Simulation summary

crystal  space group  system  method  remark  result
Br2 Cs1 Cu1 I1  I4/mmm  -  r2SCAN  doubtful: the gap is so narrow that the bands may be inverted  conduction-band effective mass 0.35 m_0
Co7 Ru1 Ta4  P2/m  ε_biax = -1.2% in the (001) plane  PBEsol  -  density of states N(E) averaged over approximately E_F ± 0.4 eV 1.377 states/eV per atom; spin polarization ratio near the Fermi energy -5.50 %; maximum site-projected spin moment 0.257 μB; direction-averaged in-plane stress σ_ip (positive for tension) -5.245 GPa
As2 Ca1 Ce1 Pd2  P-3m1  -  PET-OMat-S (machine-learned potential)  -  bulk modulus K 78 GPa
Au1 Cu1 Fr1 K1 Te2  P3m1  -  HSE06  -  theoretical bandgap energy 0.30 eV
As2 Hg1 Sn1  Pmn21  -  SevenNet-0 (machine-learned potential)  -  relative energy vs. I-42d ordering 14.77 meV atom⁻¹
Ba1 Cr1 F6  Fm-3m  moments aligned ↑↑↓  PBEsol  -  density of states N(E) averaged over approximately E_F ± 0.4 eV 0.523 states/eV per atom; spin polarization ratio near the Fermi energy 33.18 %; maximum site-projected spin moment 1.577 μB
Cu3BiO6  Cmmm  -  PBEsol  -  density of states N(E) averaged over approximately E_F ± 0.2 eV 0.871 states/eV per atom
Al1 Cr1 Pt2  P4/mmm  using the CrPt2Ga cell parameters  HSE06  -  theoretical bandgap energy 0.00 eV
C16H4F6P2S2  P-1  -  LDA  -  theoretical bandgap energy 1.39 eV
C1 Hf1 N3 Ti3  P4/mmm  -  MS2  -  volume per atom 10.2 Å³/atom
Co6 Mg1 Sc1 Ti4  I4/mmm  at p = 5 GPa  r2SCAN  -  density of states N(E) averaged over approximately E_F ± 0.4 eV 0.379 states/eV per atom; spin polarization ratio near the Fermi energy 71.59 %; maximum site-projected spin moment 1.102 μB
Au3 In3 S3 Se1 Te2  Cm  -  PBEsol  -  density of states N(E) averaged over approximately E_F ± 0.4 eV 0.310 states/eV per atom